reaction Rh(acac)(CO)2(g) + 27/4 O2(g) → Rh(s) + 7 CO2(g) + 7/2 H2O(g), acac: acetylacetonate
functional: RPBE//rev-vdW-DF2
remark: this method missed its lab check, putting depositions too far uphill
reaction energy (electronic): -28.14 eV
free energy of reaction, ΔGr, at 200 °C and a partial pressure of 1 bar for each gas: -29.50 eV
free energy of reaction, ΔGr, at 300 °C and a partial pressure of 1 bar for each gas: -29.81 eV
free energy of reaction, ΔGr, at 400 °C and a partial pressure of 1 bar for each gas: -30.11 eV

reaction 2 MoOCl3(g) + 2 SiH4(g) → Mo(s) + MoO2Cl2(g) + 2 SiCl2(g) + 4 H2(g)
functional: r²SCAN+rVV10//rev-vdW-DF2
remark: this method missed its lab check, putting depositions too far uphill
reaction energy (electronic): 0.80 eV
free energy of reaction, ΔGr, at 200 °C and a partial pressure of 1 bar for each gas: -0.92 eV
free energy of reaction, ΔGr, at 300 °C and a partial pressure of 1 bar for each gas: -1.23 eV
free energy of reaction, ΔGr, at 400 °C and a partial pressure of 1 bar for each gas: -1.56 eV

reaction 3 MoH2Cp2(g) + 4/3 SiH3Cl(g) → Mo3Si(s) + 1/3 SiCl4(g) + 6 CpH(g) + 2 H2(g)
functional: optB88-vdW//rev-vdW-DF2
remark: this method missed its lab check, putting depositions too far uphill
reaction energy (electronic): -0.73 eV
free energy of reaction, ΔGr, at 200 °C and a partial pressure of 1 bar for each gas: -3.54 eV
free energy of reaction, ΔGr, at 300 °C and a partial pressure of 1 bar for each gas: -4.16 eV
free energy of reaction, ΔGr, at 400 °C and a partial pressure of 1 bar for each gas: -4.76 eV

overall reaction TiBr4(g) + 4 SiH2Cl2(g) = TiSi2(s) + 2 SiBr2(g) + 8 HCl(g)
functional: r²SCAN+rVV10//rev-vdW-DF2
remark: this method missed its lab check, putting depositions too far uphill
reaction energy (electronic): 9.90 eV
free energy of reaction, ΔGr, at 200 °C and a partial pressure of 1 bar for each gas: 6.57 eV
free energy of reaction, ΔGr, at 300 °C and a partial pressure of 1 bar for each gas: 5.92 eV
free energy of reaction, ΔGr, at 400 °C and a partial pressure of 1 bar for each gas: 5.27 eV

reaction Ni(acac)2(g) + 2/3 Si3H8(g) → NiSi2(s) + 2 CH3C(O)CHCCH2(g) + 5/3 H2(g) + 2 H2O(g), acac: acetylacetonate
functional: rev-vdW-DF2
remark: this method missed its lab check, putting depositions too far uphill
reaction energy (electronic): 1.86 eV
free energy of reaction, ΔGr, at 200 °C and a partial pressure of 1 bar for each gas: -1.20 eV
free energy of reaction, ΔGr, at 300 °C and a partial pressure of 1 bar for each gas: -1.80 eV
free energy of reaction, ΔGr, at 400 °C and a partial pressure of 1 bar for each gas: -2.39 eV

reaction 3 [Al(N(CH3)2)3]2(g) + Ru(CO)4(g) → RuAl6(s) + 9 HN(CH3)2(g) + 9 CH3NCH2(g) + 4 CO(g)
functional: r²SCAN+rVV10//rev-vdW-DF2
remark: this method missed its lab check, putting depositions too far uphill
reaction energy (electronic): 22.11 eV
free energy of reaction, ΔGr, at 200 °C and a partial pressure of 1 bar for each gas: 6.65 eV
free energy of reaction, ΔGr, at 300 °C and a partial pressure of 1 bar for each gas: 3.69 eV
free energy of reaction, ΔGr, at 400 °C and a partial pressure of 1 bar for each gas: 0.75 eV

reaction Ru(cymene)(tmm)(g) + 14 NH3(g) → Ru(s) + 14 HCN(g) + 24 H2(g), cymene: p-cymene, tmm: trimethylenemethane
functional: RPBE//rev-vdW-DF2
remark: this method missed its lab check, putting depositions too far uphill
reaction energy (electronic): 28.42 eV
free energy of reaction, ΔGr, at 200 °C and a partial pressure of 1 bar for each gas: 8.16 eV
free energy of reaction, ΔGr, at 300 °C and a partial pressure of 1 bar for each gas: 5.09 eV
free energy of reaction, ΔGr, at 400 °C and a partial pressure of 1 bar for each gas: 1.96 eV

reaction 2 Co(acac)2(g) + 9 Al(N(CH3)2)3(g) → Co2Al9(s) + 4 CH3CHCH2(g) + 19 CH3NCH2(g) + 4 C2H4(g) + 8 HCN(g) + 8 CO(g) + 47/2 H2(g), acac: acetylacetonate
functional: optB88-vdW//rev-vdW-DF2
remark: this method missed its lab check, putting depositions too far uphill
reaction energy (electronic): 56.78 eV
free energy of reaction, ΔGr, at 200 °C and a partial pressure of 1 bar for each gas: 9.41 eV
free energy of reaction, ΔGr, at 300 °C and a partial pressure of 1 bar for each gas: 1.20 eV
free energy of reaction, ΔGr, at 400 °C and a partial pressure of 1 bar for each gas: -7.05 eV

reaction Ir(CH2CHCH2)(CO)3(g) → Ir(s) + CH2CCH2(g) + 3 CO(g) + 1/2 H2(g)
functional: r²SCAN+rVV10//rev-vdW-DF2
remark: this method missed its lab check, putting depositions too far uphill
reaction energy (electronic): 3.52 eV
free energy of reaction, ΔGr, at 200 °C and a partial pressure of 1 bar for each gas: 0.82 eV
free energy of reaction, ΔGr, at 300 °C and a partial pressure of 1 bar for each gas: 0.33 eV
free energy of reaction, ΔGr, at 400 °C and a partial pressure of 1 bar for each gas: -0.16 eV

reaction 2 Ni(acac)2(g) + SiCl4(g) + 4 H2(g) → Ni2Si(s) + 4 CH3C(O)CHCCH2(g) + 4 HCl(g) + 4 H2O(g), acac: acetylacetonate
functional: RPBE//rev-vdW-DF2
remark: this method missed its lab check, putting depositions too far uphill
reaction energy (electronic): 6.52 eV
free energy of reaction, ΔGr, at 200 °C and a partial pressure of 1 bar for each gas: 1.54 eV
free energy of reaction, ΔGr, at 300 °C and a partial pressure of 1 bar for each gas: 0.53 eV
free energy of reaction, ΔGr, at 400 °C and a partial pressure of 1 bar for each gas: -0.47 eV

reaction 4/3 AlH3(N(CH3)3)(g) + IrCl(CO)3(g) → IrAl(s) + 1/3 AlCl3(g) + 4/3 N(CH3)3(g) + 3 CO(g) + 2 H2(g)
functional: optB88-vdW//rev-vdW-DF2
remark: this method missed its lab check, putting depositions too far uphill
reaction energy (electronic): -0.72 eV
free energy of reaction, ΔGr, at 200 °C and a partial pressure of 1 bar for each gas: -3.55 eV
free energy of reaction, ΔGr, at 300 °C and a partial pressure of 1 bar for each gas: -4.09 eV
free energy of reaction, ΔGr, at 400 °C and a partial pressure of 1 bar for each gas: -4.63 eV

the reaction 3 Ir(C2H4)2Cp(g) + 5 SiH4(g) → Ir3Si5(s) + 3 CpH(g) + 6 C2H4(g) + 17/2 H2(g)
functional: r²SCAN+rVV10//rev-vdW-DF2
remark: this method missed its lab check, putting depositions too far uphill
reaction energy (electronic): -5.99 eV
free energy of reaction, ΔGr, at 200 °C and a partial pressure of 1 bar for each gas: -12.26 eV
free energy of reaction, ΔGr, at 300 °C and a partial pressure of 1 bar for each gas: -13.48 eV
free energy of reaction, ΔGr, at 400 °C and a partial pressure of 1 bar for each gas: -14.70 eV

reaction 3 Rh(acac)3(g) + 8 SiH3Cl(g) → Rh3Si4(s) + 9 CH3CCH(g) + 4 SiCl2(g) + 63/8 CH2CO(g) + 9/4 CO2(g) + 12 H2(g) + 45/8 H2O(g), acac: acetylacetonate
functional: r²SCAN+rVV10//rev-vdW-DF2
remark: this method missed its lab check, putting depositions too far uphill
reaction energy (electronic): 31.65 eV
free energy of reaction, ΔGr, at 200 °C and a partial pressure of 1 bar for each gas: 6.92 eV
free energy of reaction, ΔGr, at 300 °C and a partial pressure of 1 bar for each gas: 2.33 eV
free energy of reaction, ΔGr, at 400 °C and a partial pressure of 1 bar for each gas: -2.24 eV

reaction Sc(acac)3(g) + 6 Al(CH3CH(CH2)CH3)3(g) → Al3Sc(s) + 3 Al(CH3CH(CH2)CH3)2(acac)(g) + 6 CH3CH(CH3)CH3(g) + 6 CH3C(CH2)CH3(g), acac: acetylacetonate
functional: RPBE//rev-vdW-DF2
remark: this method missed its lab check, putting depositions too far uphill
reaction energy (electronic): -3.68 eV
free energy of reaction, ΔGr, at 200 °C and a partial pressure of 1 bar for each gas: -9.43 eV
free energy of reaction, ΔGr, at 300 °C and a partial pressure of 1 bar for each gas: -10.57 eV
free energy of reaction, ΔGr, at 400 °C and a partial pressure of 1 bar for each gas: -11.68 eV

reaction MoOCl4(g) + 2 Si2Cl6(g) + 5 H2(g) → MoSi2(s) + SiCl4(g) + SiCl3OH(g) + 9 HCl(g)
functional: r²SCAN+rVV10//rev-vdW-DF2
remark: this method missed its lab check, putting depositions too far uphill
reaction energy (electronic): 1.87 eV
free energy of reaction, ΔGr, at 200 °C and a partial pressure of 1 bar for each gas: -0.21 eV
free energy of reaction, ΔGr, at 300 °C and a partial pressure of 1 bar for each gas: -0.65 eV
free energy of reaction, ΔGr, at 400 °C and a partial pressure of 1 bar for each gas: -1.08 eV

reaction 3 Al(CH3CH(CH2)CH3)3(g) + RhF6(g) → RhAl(s) + 2 AlF3(g) + 9 CH3C(CH2)CH3(g) + 9/2 H2(g)
functional: r²SCAN+rVV10//rev-vdW-DF2
remark: this method missed its lab check, putting depositions too far uphill
reaction energy (electronic): -10.19 eV
free energy of reaction, ΔGr, at 200 °C and a partial pressure of 1 bar for each gas: -19.67 eV
free energy of reaction, ΔGr, at 300 °C and a partial pressure of 1 bar for each gas: -21.37 eV
free energy of reaction, ΔGr, at 400 °C and a partial pressure of 1 bar for each gas: -23.06 eV

reaction Co(acac)3(g) + SiH4(g) → CoSi(s) + 9/4 CH3CHCHC(CH3)O(g) + 15/4 CO(g) + 7/2 H2(g), acac: acetylacetonate
functional: optB88-vdW//rev-vdW-DF2
remark: this method missed its lab check, putting depositions too far uphill
reaction energy (electronic): 5.35 eV
free energy of reaction, ΔGr, at 200 °C and a partial pressure of 1 bar for each gas: -0.96 eV
free energy of reaction, ΔGr, at 300 °C and a partial pressure of 1 bar for each gas: -2.12 eV
free energy of reaction, ΔGr, at 400 °C and a partial pressure of 1 bar for each gas: -3.27 eV

reaction 14/3 WSi2(s) + W((CH3)3CN)2(N(CH3)2)2(g) → Si3N4(s) + 19/3 SiC(s) + 17/3 WC(s) + 15 H2(g)
functional: rev-vdW-DF2
remark: this method missed its lab check, putting depositions too far uphill
reaction energy (electronic): -4.78 eV
free energy of reaction, ΔGr, at 200 °C and a partial pressure of 1 bar for each gas: -15.00 eV
free energy of reaction, ΔGr, at 300 °C and a partial pressure of 1 bar for each gas: -16.43 eV
free energy of reaction, ΔGr, at 400 °C and a partial pressure of 1 bar for each gas: -17.90 eV